First-principles data

[DFT (PBEsol)] SnCdSTe (space group R3m, no. 160), same cell size and shape as PbSnSTe: electronic density of states near the Fermi level (within about 0.2 eV) = 0.087 states/eV per atom
[DFT (PBEsol)] Al2Ag3PdZr2 (space group P3m1, no. 156): ΔH_f = -0.35 eV per atom
[SevenNet-l3i5 (machine-learned potential)] Al4CuPtCa2 (space group Amm2, no. 38): mean atomic volume = 19.5 Å³ per atom
[PBEsol+DMFT] Cu2MoB4 (space group Immm, no. 71), uniaxial [010] strain of +0.75%: maximum dynamically screened moment of a d shell in the paramagnetic state = 0.201 μB, largest instantaneous d-shell magnetic moment = 1.742 μB, quasiparticle mass enhancement = 1.072
[evGW@r2SCAN] AlScY6N8 (space group P2/m, no. 10): calculated band gap E_g = 0.89 eV
[HSE12s] Hf4Fe3Co (space group P4/mmm): electronic density of states near the Fermi level (within about 0.2 eV) = 0.390 states/eV per atom, degree of spin polarisation around E_F = 17.49 %, largest local magnetic moment (spin contribution) = 2.921 μB
[LAK] GaNi5As (space group P4/mmm, no. 123) (remark: doubtful: it includes the strain energy of another functional's geometry): ΔH_f = -0.21 eV per atom
[r2SCAN meta-GGA] Al2SiSe (space group I-42d, no. 122), external pressure of 4 GPa: mean atomic volume = 22.1 Å³ per atom
[r2SCAN meta-GGA] Cu6In2SnSb (space group Pmm2): ΔH_f = 0.09 eV per atom
[DFT (PBEsol)] InSc2SbO6 (space group R3, no. 146): mean atomic volume = 12.6 Å³ per atom
[DFT-LDA] Ti2ZnO4 (space group Fd-3m, no. 227): electronic density of states near the Fermi level (within about 0.4 eV) = 0.566 states/eV per atom
[HSE06+D3(BJ)] TlHO (space group P-1), on the lattice of InHO: calculated E_g (direct) = 0.904 eV
[r2SCAN meta-GGA] C12H10CuN12 (space group P-1): largest local magnetic moment (spin contribution) = 0.680 μB
[DFT (PBEsol)] Co6MnTi (space group P4/mmm, no. 123), (001) biaxial strain, ε_∥ = +1.5%, ε_⊥ = 0 (remark: doubtful): magnetic moment per atom = 0.29 Bohr magnetons per atom
[rev-vdW-DF2] Pt2VS6 (space group P-3m1, no. 164): cell parameter a = 3.502 Å, lattice constant c = 15.39 Å, ρ_calc = 6.436 g cm⁻³, mean nearest-neighbour distance = 2.396 Å, d_min(Pt–first shell) = 2.386 Å, largest Pt–ligand distance in the first coordination shell = 2.387 Å
[DFT (PBEsol)] HfZrO4 (hafnium zirconate) (space group P-4m2, no. 115): CBM effective mass = 0.81 m₀